Formula  Case  Functional  Remark  ⁶⁷Zn isotropic hyperfine parameter A_iso [MHz]  Smallest-magnitude principal value of the ⁶⁷Zn hyperfine tensor [MHz]  Intermediate-magnitude ⁶⁷Zn A-tensor principal component [MHz]  ⁶⁷Zn hyperfine coupling A_zz (largest-magnitude principal value) [MHz]
a-InGaZnO (In:Ga:Zn = 3:2:1)  Zn atom (neighbours O at 1.86, 1.89 and 1.97 Å; nearest metal In at 3.06 Å; 2.17 Å from the defect) at an O vacancy with one H 3.4 Å away (charge 0; as H on metal; the missing O was bonded to 2 In and 2 Ga; the metals nearest to the vacant site are Ga at 1.9 Å, In at 2.0 Å, Zn at 2.2 Å, Ga at 2.9 Å and Zn at 3.7 Å)  HSE06 on r²SCAN geometries  not checked against measurements; a learned potential made the glass; the isotropic part lacks core polarization; this form is never the stable one in HSE06  27.1  24.5  25.5  31.4
amorphous ternary oxide containing indium and zinc in a mole ratio of 1 to 5  Zn atom (neighbours O at 1.95, 2.01, 2.04 and 2.05 Å; nearest metal Zn at 2.78 Å; 2.26 Å from the defect) at an O vacancy with one H 2.7 Å away (charge 0; as H on metal; the missing O was bonded to 1 In and 2 Zn; the metals nearest to the vacant site are In at 1.7 Å, Zn at 2.2 Å, Zn at 2.5 Å, Zn at 2.6 Å and Zn at 3.1 Å)  HSE06 on r²SCAN geometries  not checked against measurements; a learned potential made the glass; the isotropic part lacks core polarization; this form is never the stable one in HSE06  -3.5  -3.3  -3.5  -3.8
low-density non-crystalline InGaZnO4 (mass density 5.24 g/cm³)  Zn atom (neighbours O at 1.94, 1.98, 2.00 and 2.09 Å; nearest metal Zn at 3.26 Å; 4.59 Å from the defect) at an O vacancy holding one H (charge 0; as H on metal; the missing O was bonded to 2 Ga and 1 Zn; nearest metals Ga at 2.1 Å, Ga at 2.5 Å, Zn at 2.7 Å, Ga at 3.4 Å and In at 3.4 Å)  HSE06 on r²SCAN geometries  not checked against measurements; a learned potential made the glass; the isotropic part lacks core polarization; this form is never the stable one in HSE06  14.9  14.1  14.2  16.6
amorphous ternary oxide containing indium and zinc in a mole ratio of 2 to 1  Zn atom (neighbours O at 1.93, 1.95 and 2.05 Å; H at 1.72 Å; nearest metal Zn at 2.81 Å; 1.72 Å from the defect) at an O vacancy with one H 3.3 Å away (charge 0; as H on metal; the missing O was bonded to 1 In and 2 Zn; the metals nearest to the vacant site are In at 2.0 Å, In at 2.0 Å, In at 2.6 Å, In at 2.7 Å and In at 3.8 Å)  HSE06 on r²SCAN geometries  not checked against measurements; a learned potential made the glass; it may ionize in a larger cell; the isotropic part lacks core polarization; this form is never the stable one in HSE06  22.3  19.6  20.6  26.7
a-InGaZnO (In:Ga:Zn = 1:1:2)  Zn atom (neighbours O at 1.86, 1.87 and 1.97 Å; nearest metal Ga at 2.89 Å; 2.34 Å from the defect) at an O vacancy (charge +1; the missing O was bonded to 2 Ga and 1 Zn; nearest metals Ga at 1.9 Å, Zn at 2.3 Å, Ga at 2.4 Å, Zn at 3.1 Å and Ga at 3.5 Å)  HSE06 on r²SCAN geometries  not checked against measurements; a learned potential made the glass; the isotropic part lacks core polarization; this form is never the stable one in HSE06  45.2  35.5  42.1  58.0